I$_{2}$Sr$_{2}$Te (R-3m) / DD-RSH-CAM / computed minimum direct energy gap: 5.055 eV
GeP2 (Pa-3) / PBEsol+SOC / density of states within about 0.4 eV of the Fermi energy: 0.260 states/eV per atom
Co$_{3}$Ni$_{2}$Pd (P2/m) / r2SCAN / E$_{form}$: 0.03 eV/atom
Na$_{3}$NbSe$_{2}$Te$_{2}$ (Fmm2) / PBEsol+D3(BJ) / volume per atom: 25.8 Å3/atom
Al$_{2}$Ni (Fm-3m) / PBEsol / E$_{form}$: -0.44 eV/atom
high tridymite (O$_{2}$Si), +1.2% shear strain between [1-100] and [0001] / SevenNet-0 (machine-learned potential) / strain energy per atom: 0.355 meV atom⁻¹ / τ: 0.550 GPa
Fe5Ge (Cmmm) / r2SCAN / E$_{form}$: -0.04 eV/atom
La$_{2}$MnNi$_{3}$Si$_{4}$ (P-4m2) / PBEsol / K$_{0}$: 116 GPa
C14H4Br6N4 (P-1) / PET-MAD-S 1.6+D3(BJ) (machine-learned potential) / modulus of rigidity (Hill average): 6.91 GPa / VRH Young's modulus: 17.35 GPa / ν (Hill average): 0.255
BTe (P-3m1) / SCAN+rVV10 / median optical transition energy: 4.881 eV
Cr$_{2}$Ir$_{5}$Ni (I4/mmm) / r2SCAN+rVV10 / magnetization M: 0.37 μ_B/atom
LaNiRuSn$_{2}$ (P4/nmm) / PBEsol / density of states within about 0.2 eV of the Fermi energy: 0.578 states/eV per atom